## C2H6Zn (P2_1/c, no. 14)
LDA results
remark: without LO-TO splitting
highest phonon wavenumber at q = 0 (without LO–TO splitting): 3010 cm-1

## Mg4Zn3O7 (R3m, no. 160), (11-20)-plane biaxial strain: -1.5%
r²SCAN results
atomic volume: 9.3 Å^3/atom

## Ti4PtSe10 (P-3m1, no. 164)
r2SCAN+D3(BJ) results
theoretical density: 5.950 g/cm^3
mean nearest-neighbor separation: 2.542 Å
cell length a: 3.581 Å
c: 29.56 Å
average nearest-neighbor distance at the 6-coordinate Pt site: 2.485 Å

## SrSn3Ti4O12 (Amm2, no. 38)
PBEsol results
remark: doubtful
conduction-band effective mass: 1.13 m_e

## CdPbSeTe (P4/nmm, no. 129), P = 4 GPa
r²SCAN results
remark: doubtful
reflectance at 589 nm: 47.18 %
refractive index at a wavelength of 589 nm: 4.114

## Ag2PF8 (C2/m, no. 12)
r2SCAN+D3(BJ) results
atomic volume: 13.3 Å^3/atom

## Zr2C (P-3m1, no. 164)
MS2 results
density of states within about 0.2 eV of the Fermi energy: 0.652 states/eV per atom
avg. Fermi velocity vF: 3.017 10⁵ m/s

## Hf2RuPdP2 (Ama2)
MACE-MPA-0 (machine-learned potential) results
Hill-averaged shear modulus GH: 26.31 GPa
Young's modulus E in the Hill approximation: 74.68 GPa
maximum zone-centre vibrational frequency of the computational cell: 273.6 cm-1
energy relative to the ordered I-42d structure: 3.002 meV per atom
Poisson's ratio (Voigt–Reuss–Hill average): 0.419
longitudinal wave velocity of the polycrystalline aggregate: 4.396 km/s

## Ti5Mo3 (P4/mmm, no. 123), uniaxial strain ε = -2.25% along [001]
MS-B86bl results
density of states within about 0.2 eV of the Fermi energy: 1.529 states/eV per atom

## YSc4Ni5 (P4/mmm, no. 123), with the lattice vectors of YSc4Ir5
r²SCAN results
mean nearest-neighbor separation: 2.793 Å
avg. 1NN shell distance (Ni site): 2.959 Å

## Sc2Fe3Ir (R-3m, no. 166), collinear up-up-down state
r²SCAN results
remark: doubtful
energy difference E − E(ferromagnetic start): 278.4 meV per Fe atom

## LiYO2 (P4/nmm, no. 129)
r2SCAN+D3(BJ) results
calculated smallest direct gap: 1.934 eV

## OsO4 (C2/c, no. 15), P = 1.5 GPa
GW (G₀W₀@r2SCAN) results
absorption edge at α = 10 μm⁻¹: 6.456 eV
reflectance at 589 nm: 11.70 %
refractive index at a wavelength of 589 nm: 2.039
imaginary refractive index (589 nm): 0.000
refractive index at a wavelength of 193 nm: 3.281
imaginary refractive index (193 nm): 0.098

## Pd2CrTe4 (C2/m, no. 12), up-up-down-down antiferromagnetic order
HSE06 results
largest local magnetic moment (spin contribution): 3.322 μ_B

## BiAsTe3 (R3m, no. 160)
r2SCAN+D3(BJ) results
atomic volume: 31.3 Å^3/atom

## Nb2Fe3Co (P6_3/mmc, no. 194), P = 4 GPa
PBEsol results
net magnetic moment μ: 0.35 Bohr magnetons per atom